Simulation summary

Formula	Space group	System	Functional	Remark	Result
amorphous indium gallium zinc oxide with an atomic ratio of In:Ga:Zn = 3:1:2	-	In atom (bonded to 6 O at 2.13 to 2.32 Å), pristine, quenched model 1	r2SCAN meta-GGA	such values missed their lab check, which had only other elements; a learned potential made the glass; the sign means little, as η is near 1	indium-115 quadrupolar coupling C_Q 83 MHz; η (EFG) 0.99
Ti(NH)Br* → TiNBr* + H* on N/Ti-terminated TiN(100)	-	-	r2SCAN+rVV10//rev-vdW-DF2	the same calculation in rev-vdW-DF2 missed its lab check; the barrier may be too low, as DFT didn't follow the whole path	barrier height from the adsorbed reactant to the transition state 0.97 eV
removal of one neutral OH fragment from the free IrCl(OH)⁻ ion to leave IrCl⁻	-	-	ωB97M-V//ωB97X-D3(BJ)	not checked against measurements; a ground state's spin is unsure	ΔE$_{diss}$(0 K) 4.48 eV
AlN (0001) surface, 2×2, Al adatoms, otherwise adsorbate-free	-	reaction GaCH3(g) → GaCH3* (adsorption of a growth species), 1.00 nm² supercell	r2SCAN+rVV10	not checked against measurements; includes a rearrangement of the surface	E$_{ads}$ (negative for exothermic adsorption) -2.92 eV
FSG (SiOF) with 7 at.% F (modeled as Si$_{36}$F$_{8}$O$_{68}$)	-	reaction Si-O + HCl → Si-Cl + H-O of one molecule with one Si-O bond, unreacted molecule beside one Si–O bond (1.63 Å, chosen for a low saddle-point energy), Si under attack 4-fold coordinated by O, leaving O 2-fold by Si at 132° to the bond	r2SCAN+rVV10	the glass is a bond-switching model	interatomic distance from the attacked Si center to the leaving-group O 1.63 Å; distance of the molecule's chlorine atom from the attacked silicon atom 3.56 Å; distance of the transferred hydrogen atom from the molecule's chlorine atom 1.29 Å; d(O_leaving–H_transferred) 2.94 Å
reaction AlCpCl* → AlCl* + (Cp)* on Al/Rh-terminated RhAl(110)	-	-	harmonic transition-state theory on rev-vdW-DF2	this method missed its lab check on barriers	decadic logarithm of the forward rate coefficient in s⁻¹ at 200 °C 10.4; decadic logarithm of the forward rate coefficient in s⁻¹ at 300 °C 11.0; decadic logarithm of the forward rate coefficient in s⁻¹ at 400 °C 11.3; log10 of the site-normalized backward rate constant in s⁻¹ at unit coverages, 300 °C 10.4
single Ru adatom on W(110) with Ni in a quarter of its top layer	-	-	transition-state theory on RPBE with r2SCAN+rVV10's prefactor	not checked against measurements; the added element's arrangement is assumed	surface-diffusion hop rate per path, lowest-barrier direction, 25 °C 0.0013 s⁻¹; surface-diffusion hop rate per path, lowest-barrier direction, 100 °C 1.5 s⁻¹; surface-diffusion hop rate per path, lowest-barrier direction, 250 °C 4600 s⁻¹; surface-diffusion hop rate per path, lowest-barrier direction, 400 °C 400000 s⁻¹
the gas-phase dissociative electron attachment e⁻ + AlOCl → AlCl + O⁻	-	-	B2GP-PLYP-D3(BJ)//ωB97X-D3(BJ)	not checked against measurements	0 K thermochemical threshold energy 3.00 eV
gas-phase dissociative ionization e⁻ + SiMe3(iPr) → SiMe2(iPr) + CH3⁺ + 2 e⁻	-	-	r2SCAN-D4//ωB97X-D3(BJ)	not checked against measurements	0 K thermochemical threshold energy 13.77 eV
bare WC(0001), ending in W	-	reaction MoCl5 → MoCl4* + Cl* at a full inhibitor layer of aniline (bound by aniline → C6H6N* + ½ H2; 3.4 per nm²), 0.88 nm² cell, gas at 10 Pa	transition-state theory on r2SCAN+rVV10	not checked against measurements; each molecule is taken to wait as the bound ion; from a constrained structure, not a true saddle; other bonds change too; the top may be a constrained point on the way into the layer; with estimated vibrations	log10 k$_{r}$ (reverse reaction, k$_{r}$ in s⁻¹) at 400 °C -8.9
clean Cu(111) vs. methylated amorphous SiO$_{2}$ as a proxy for SiOCH, with Si-CH$_{3}$ and OH densities of 2.8 and 1.4 nm⁻²	-	initial uptake of RuO4 after the inhibitor butanoic acid (100 Pa; a full layer wherever it stays), under 10 Pa of precursor	transition-state theory on r2SCAN+rVV10 (no better than guessing on published processes)	this method missed its lab check on sticking probabilities; first steps on ideal surfaces, not a film's selectivity; one patch of a glass that a learned potential made; the slab may have a lower form; this approach missed its lab check on selectivity; uptake on Cu(111) is rough; uptake on SiOCH may be too low	log10 of the ratio of the uptake rate on Cu(111) to that on SiOCH at 150 °C -1.3; log10 of the ratio of the uptake rate on Cu(111) to that on SiOCH at 250 °C -1.0
CH$_{3}$OH* → CH$_{2}$OH* + H* on Rh(111) precovered with 6.0 CO/nm²	-	supercell area of 1.01 nm²	harmonic transition-state theory on RPBE//rev-vdW-DF2	any barrier to entering the layer is left out	log10 of the reactive sticking coefficient at 300 °C, neglecting site blocking by the layer -9.3
diamond cubic silicon	Fd-3m	Ga$_{\mathrm{Si}}$–Ga$_{\mathrm{Si}}$ pair, charge -1, spin 1/2, about D3d symmetry, nucleus: Ga with 3 Si at 2.38 Å and 1 Ga at 2.59 Å, part of the defect and with the most spin, mean of 2 alike	DD-PBE0 on HSE06 geometries	the isotropic part lacks core polarization	gallium-69 contact hyperfine constant 38.6 MHz; dipolar hyperfine coupling T(⁶⁹Ga) (A∥ = A$_{iso}$ + 2T) 72.9 MHz
gaseous AsI2	-	-	PBE0-D3(BJ)	-	As-I bond distance, center to ligand 2.520 Å; IAO atomic charge at the As center 0.15 e; q(As) of the central atom from Bader analysis 0.42 e
Σ3 (112)[1-10] symmetric tilt CSL boundary in CsCl-type RuAl with Ru substituted by Co	-	energetically preferred site, 0.87 nm² of boundary area per solute atom	r2SCAN meta-GGA	the host has moments that may be an artifact	d$_{min}$(Co-Ru) at the Co solute 2.49 Å; d$_{min}$(Co-Al) at the Co solute 2.53 Å; Bader charge of solute Co -0.68 e; m$_{Hirshfeld}$ of the Co solute 1.36 μB; cobalt solute atomic volume from Voronoi analysis 13.5 Å3
IGZO	P2/m	Al$_{\mathrm{Zn}}$–O$_{\mathrm{i}}$ pair, Ga and Zn ordered in rows, charge 0, spin 1/2, about C1 symmetry, nucleus: Al with 5 O at 1.79 to 1.87 Å, part of the defect, 1.79 Å from the atom with the most spin	r2SCAN on HSE06 geometries	this charge is never the stable one; the isotropic part lacks core polarization	a$_{iso}$(²⁷Al) -25.4 MHz; axial part b of the aluminum-27 hyperfine interaction (A∥ = A$_{iso}$ + 2b) -0.87 MHz